First-principles data

When GeFBr (No. 12) is calculated with rVV10 (remark: without LO-TO splitting), the highest optical phonon frequency at Γ is 417 1/cm.
When NbSe2IBr (No. 2) is calculated with HSE06+D3(BJ) (remark: without LO-TO splitting), the highest optical phonon frequency at Γ is 359 1/cm.
When the silver tin antimonide AgSnSb (No. 216) is calculated with PBEsol+D3 (remark: without LO-TO splitting), the highest optical phonon frequency at Γ is 118 1/cm.
We ran PBEsol on ScZrAu6 (P4/mmm) (remark: without LO-TO splitting) and found that its highest optical phonon frequency at Γ is 180 1/cm.
We ran r2SCAN on beta1-Cu3Al (remark: without LO-TO splitting) and found that its highest optical phonon frequency at Γ is 301 1/cm.
When the Y-In-Ga compound YIn2Ga2 (No. 139) is calculated with r2SCAN (remark: without LO-TO splitting), the highest optical phonon frequency at Γ is 190 1/cm.
When BeCd2O3 (Imm2) (-2.4% biaxial strain in the (001) plane) is calculated with r2SCAN (remark: without LO-TO splitting), the highest optical phonon frequency at Γ is 770 1/cm.
We ran PBEsol on MoB3 (molybdenum triboride) (No. 166) (remark: without LO-TO splitting) and found that its highest optical phonon frequency at Γ is 974 1/cm.